Simulation summary

Crystal, Method, Work of separation [J/m2], Shortest nearest-neighbour distance across the interface [Å], Interfacial dipole energy [eV]
MgBr2(0001)/AlInP2(112) [zincblende (110)] junction, r²SCAN+rVV10, 0.177, 3.61, -0.131